- β-Ga2O3, Mg_Ga-Mg_Ga pair, charge 0, spin 1, on the Ga site with 4 O at a mean 1.84 Å and the Ga site with 6 O at a mean 2.00 Å, about C1 symmetry: PBEsol on HSE06 geometries total spin population on the Ga atoms -0.03 electrons, total spin population on the Mg atoms -0.01 electrons, total spin population on the O atoms 2.03 electrons
- InGaZnO4 in P2/m, No. 10, W_In-V_Ga pair, ordered rows of Ga and Zn, -1 charge state, total spin 1/2, at the In site 6-fold coordinated by O (average 2.19 Å), near-C1 symmetry: hybrid DFT (HSE06) (remark: sensitive to the k-mesh) total spin population on the Ga atoms 0.01 electrons, total spin population on the In atoms 0.03 electrons, total spin population on the O atoms 0.18 electrons, total spin population on the W atoms 0.78 electrons, total spin population on the Zn atoms 0.01 electrons
- zinc-blende GaP, Ru_Ga, q = -1, S = 1, approx. C3v: r²SCAN on HSE06 geometries (remark: the ground state is unsure) total spin population on the Ga atoms 0.31 electrons, total spin population on the P atoms 0.65 electrons, total spin population on the Ru atoms 1.04 electrons
- periclase (MgO), Ga_Mg-H_i pair, defect charge +1, spin state S = 1/2, local symmetry close to C_4v: DD-PBE0 on HSE06 geometries (remark: this charge is never the stable one) total spin population on the Ga atoms 0.21 electrons, total spin population on the H atoms 0.27 electrons, total spin population on the Mg atoms 0.03 electrons, total spin population on the O atoms 0.49 electrons
- α-GaN, Zn_Ga-V_Ga pair, q = -1, S = 3/2, approximately C1 symmetry: DD-PBE0 on HSE06 geometries total spin population on the Ga atoms -0.03 electrons, total spin population on the N atoms 3.02 electrons, total spin population on the Zn atoms 0.01 electrons
- monoclinic ZrO2 in P2_1/c, No. 14, Ga_Zr-V_O pair, q = -2, S = 1/2, 3-fold coordinated O site with a mean Zr–O distance of 2.09 Å, approximate C1 symmetry: r²SCAN on HSE06 geometries total spin population on the Ga atoms 0.06 electrons, total spin population on the O atoms 0.29 electrons, total spin population on the Zr atoms 0.65 electrons
- rutile TiO2 in P42/mnm, Ga on Ti's site next to Ga on Ti's site, charge -1, spin 1/2, about C2 symmetry: PBEsol on HSE06 geometries (remark: this charge is never the stable one) total spin population on the Ga atoms -0.01 electrons, total spin population on the O atoms 1.09 electrons, total spin population on the Ti atoms -0.09 electrons
- α-Ge, Ga_Ge-S_Ge pair, experimental lattice constants, 0 charge state, S = 1/2, approximate C_3v symmetry: r²SCAN on HSE06 geometries (remark: the cell is far too small for this state; sensitive to the k-mesh) total spin population on the Ga atoms 0.01 electrons, total spin population on the Ge atoms 0.93 electrons, total spin population on the S atoms 0.06 electrons